ordered Ge$_{0.75}$Si$_{0.25}$ (I$\bar{4}$2d, tetragonal)
functional: r²SCAN
ΔH$_f$: 0.01 eV per atom